Computed values

- CoWO₅H₂ (C2/m): a learned potential, on a structure that the potential relaxed and DFT didn't MLIP-relaxed volume (no DFT relaxation) 11.01 Å3/atom, ΔE_f with both energy and relaxation from an ML potential instead of DFT -1.658 eV atom⁻¹, MLIP energy above competing phases (MLIP-relaxed structure, no DFT relaxation) 44 meV per atom
- TmBiS (Pnma): a learned potential, on a structure that the potential relaxed and DFT didn't MLIP-relaxed volume (no DFT relaxation) 25.87 Å3/atom, ΔE_f with both energy and relaxation from an ML potential instead of DFT -1.409 eV atom⁻¹, MLIP energy above competing phases (MLIP-relaxed structure, no DFT relaxation) 126 meV per atom